First-principles data

Formula  Space group  Case  Method  Result  expt.
CaMg2Sb2 (0001)  #164  7.5 Å thick  HSE06@PBE  calculated direct gap Eg,dir 2.280 eV  -
4H-SnS2  -  -  LDA  V/N 21.6 Å³/atom  -
O'3-NaNiO2  #12  -  HSE03  magnetic moment per atom 0.25 Bohr magnetons per atom  -
B1 ZrC (001)  -  4.7 Å thick  PBE  surface energy σ 1.65 J/m²  ZrC (Fm-3m): mean surface energy 0.9 J/m²
TaNbO5  #10  phosphorus-on-oxygen substitution (next to 2 Nb), 1 in every 20 substituted  SevenNet-l3i5 (machine-learned potential)  ΔE_sub 6.10 eV  -
Si5CGe4  R3m  Al substituting for Si (site 2 of 5), 1 in 15  SevenNet-0 (machine-learned potential)  ΔE_sub 0.11 eV  -
ordered Sn0.5Ge0.5Sb2Te4  #8  freestanding sheet, 1L  PBE+D3(BJ)  cleavage energy Ecl 0.48 J/m²  -
GaAlPAs  P3m1  S substituting for As, 1 in 9  HSE06  calculated maximum gap around the Fermi energy 2.031 eV; calculated gap between the highest occupied and lowest unoccupied levels 0.000 eV  -